{"compound": "In2Ga2Se3Te", "space_group": "Pm", "method": "MACE-MPA-0+D3(BJ) (machine-learned potential)", "enthalpy of formation [eV atom⁻¹]": -0.5}
{"compound": "PtNi2Cu4", "space_group": "R3m, rhombohedral", "method": "DFT (PBEsol)", "enthalpy of formation [eV atom⁻¹]": 0.0}
{"compound": "PtSe", "space_group": "P42/m, tetragonal", "method": "PET-OMat-S (machine-learned potential)", "enthalpy of formation [eV atom⁻¹]": -0.3}
{"compound": "MgHgSi2P4", "space_group": "I-4, tetragonal", "method": "DFT (PBEsol)", "enthalpy of formation [eV atom⁻¹]": -0.3}
{"compound": "Ta3Nb3S8", "space_group": "Pm", "method": "DFT (PBEsol)", "enthalpy of formation [eV atom⁻¹]": -1.2}
{"compound": "Ba2TaS2Se2", "space_group": "I4/mmm, tetragonal", "method": "PET-OMat-S (machine-learned potential)", "enthalpy of formation [eV atom⁻¹]": -1.6}
{"compound": "InHfZr4N4", "space_group": "Cm, monoclinic", "method": "r2SCAN meta-GGA", "enthalpy of formation [eV atom⁻¹]": -1.1}
{"compound": "Ca2Mg3Au2Ga", "space_group": "Cm", "method": "WC", "remark": "doubtful: it includes the strain energy of another functional's geometry", "enthalpy of formation [eV atom⁻¹]": -0.5}
{"compound": "MgZr5ScSn", "space_group": "Amm2, orthorhombic", "method": "DFT (PBEsol)", "enthalpy of formation [eV atom⁻¹]": -0.2}
{"compound": "Sc4Pd5Ag", "space_group": "P4/mmm", "method": "rev-vdW-DF2", "remark": "doubtful: it includes the strain energy of another functional's geometry", "enthalpy of formation [eV atom⁻¹]": -0.8}
{"compound": "MgZrRhZn", "space_group": "F-43m, cubic", "method": "MACE-MPA-0 (machine-learned potential)", "enthalpy of formation [eV atom⁻¹]": -0.5}
{"compound": "BaPdSiGe2", "space_group": "I4mm", "method": "MACE-MPA-0 (machine-learned potential)", "enthalpy of formation [eV atom⁻¹]": -0.5}
{"compound": "Ba2BiSbO6", "space_group": "R-3, rhombohedral", "method": "vdW-DF-C09", "enthalpy of formation [eV atom⁻¹]": -2.3}
{"compound": "Ba2In2Bi2P", "space_group": "C2/m, monoclinic", "method": "r²SCAN+D3(BJ)", "remark": "doubtful: it includes the strain energy of another functional's geometry", "enthalpy of formation [eV atom⁻¹]": -0.7}
{"compound": "HgZn3SSe3", "space_group": "Cm, monoclinic", "method": "HSE06 hybrid DFT", "enthalpy of formation [eV atom⁻¹]": -0.7}
{"compound": "CdIrAl2", "space_group": "Cmcm, orthorhombic", "method": "r2SCAN meta-GGA", "enthalpy of formation [eV atom⁻¹]": -0.5}
{"compound": "Pb4MgSe4S", "space_group": "I4, tetragonal", "method": "DFT (PBEsol)", "enthalpy of formation [eV atom⁻¹]": -0.7}
{"compound": "LaMn3Ge2", "space_group": "P63/mmc", "method": "HSE06 hybrid DFT", "remark": "doubtful: it includes the strain energy of another functional's geometry", "enthalpy of formation [eV atom⁻¹]": 0.0}
{"compound": "Ca5Pt2", "space_group": "C2/c", "method": "SevenNet-l3i5 (machine-learned potential)", "enthalpy of formation [eV atom⁻¹]": -0.7}
{"compound": "Ag2SnGeSi2P6", "space_group": "P1, triclinic", "method": "PET-OMAD-S (machine-learned potential)", "enthalpy of formation [eV atom⁻¹]": -0.1}
{"compound": "Ti4TaNb3Te4", "space_group": "I4mm, tetragonal", "method": "MACE-MPA-0 (machine-learned potential)", "remark": "doubtful: it includes the strain energy of another functional's geometry", "enthalpy of formation [eV atom⁻¹]": -0.5}
{"compound": "BaAl2S4 (barium thioaluminate)", "space_group": "I422, tetragonal", "method": "r2SCAN meta-GGA", "enthalpy of formation [eV atom⁻¹]": -1.7}
{"compound": "BaRhIn2", "space_group": "Cmcm, orthorhombic", "method": "rMS-RPBEl", "remark": "doubtful: it includes the strain energy of another functional's geometry", "enthalpy of formation [eV atom⁻¹]": -0.5}
{"compound": "HfPt8", "space_group": "I4/mmm, tetragonal", "method": "PET-MAD-S 1.6 (machine-learned potential)", "enthalpy of formation [eV atom⁻¹]": -0.5}
{"compound": "SrCaMg2Ag4", "space_group": "Pmm2, orthorhombic", "method": "PET-OMat-S (machine-learned potential)", "enthalpy of formation [eV atom⁻¹]": -0.3}
{"compound": "CsBr2", "space_group": "I4/mmm", "method": "HSE06 hybrid DFT", "enthalpy of formation [eV atom⁻¹]": -1.4}
{"compound": "Ti5NbTa2C6", "space_group": "Amm2", "method": "DFT (PBEsol)", "enthalpy of formation [eV atom⁻¹]": -0.8}
{"compound": "Cu2GaAsSe4", "space_group": "I-42m, tetragonal", "method": "r2SCAN meta-GGA", "enthalpy of formation [eV atom⁻¹]": -0.3}
{"compound": "In2ZrI6", "space_group": "R-3, rhombohedral", "system": "two-dimensional structure, 1 layer thick", "method": "r2SCAN meta-GGA", "remark": "doubtful: it includes the strain energy of another functional's geometry", "enthalpy of formation [eV atom⁻¹]": -1.0}
{"compound": "stannite copper cadmium germanium sulfide", "method": "DFT (PBEsol)", "enthalpy of formation [eV atom⁻¹]": -0.5}
{"compound": "MgV2O4", "space_group": "P3m1, trigonal", "method": "MS0", "remark": "doubtful: the cell isn't fully relaxed", "enthalpy of formation [eV atom⁻¹]": -2.8}
{"compound": "Ba2SrIn2As2P2", "space_group": "Cm, monoclinic", "method": "r2SCAN meta-GGA", "enthalpy of formation [eV atom⁻¹]": -1.0}